Calculated properties

NiAl in Pm-3m, [221] tensile deformation with full transverse and shear relaxation
functional: GGA-PBEsol
true tensile stress (at 1% tensile strain): 2.49 GPa
true tensile stress (at 2.5% tensile strain): 5.97 GPa
true tensile stress (at 5% tensile strain): 11.1 GPa
true tensile stress (at 7.5% tensile strain): 15.2 GPa

BCl3* on rutile GeO2(110) fluorinated with 5.6 on-top and 5.6 bridging F per nm², associative (non-dissociative) adsorption at 0.93 nm⁻²
functional: r²SCAN+rVV10
remark: at best metastable, as a reacted form is lower in r2SCAN+rVV10
deformation energy of the surface: 0.00 eV
deformation energy of the adsorbate: 0.00 eV
interaction energy of the deformed adsorbate and surface: -0.37 eV
nonlocal dispersion term of the adsorption energy: -0.26 eV
zero-point energy change on adsorption: 0.01 eV
highest harmonic wavenumber of the adsorbate: 957 cm-1